DFT results

With the Boltzmann equation for a metal (on r²SCAN's electron-phonon coupling, with PBEsol's spin-orbit correction), we obtain for BiIn₄Te₃ in Pm3̄m (spin-orbit: if heavy) a phonon-limited resistivity at 300 K of 24.04 μΩ cm, a phonon-limited resistivity at 300 K along the best direction in r2SCAN, with any correction for spin-orbit coupling of 24.04 μΩ cm, a ratio of the highest to the lowest resistivity by direction in r2SCAN, with any correction for spin-orbit coupling of 1.00, a mean free path of electrons at 300 K in r2SCAN, with any correction for spin-orbit coupling of 6.7 nm, a Drude lifetime of the electrons at 300 K in r2SCAN, with any correction for spin-orbit coupling of 6.2 fs and a resistivity at 300 K of a square wire 8 nm wide in r2SCAN, with any correction for spin-orbit coupling of 34.9 μΩ cm.